{"compound": "ferroelectric orthorhombic hafnium oxide", "system": "Al_Hf-Si_Hf pair, defect charge -1, C1 point symmetry", "method": "PBEsol at r2SCAN's lattice", "mean Si–O distance (defect Si to 4 O neighbours) [Å]": 1.674}
{"compound": "polar orthorhombic (Pca21) Hf0.5Zr0.5O2 with Tb on 6.25% of the cation sites and compensating vacancies on 1.56% of the O sites", "system": "stress-free, one Hf15Zr15Tb2O63 SQS, homogeneous ferroelectric reversal, oxygen shifting across the cation planes via the Pbcm phase", "method": "r2SCAN+rVV10", "remark": "not checked against measurements", "polarization switching barrier [meV per formula unit]": 143.6, "end-point energy difference of the switching path (final minus initial) at fixed dopant arrangement [meV per formula unit]": 3.9, "switched charge density along c divided by two (Ps) [μC/cm²]": 66.1}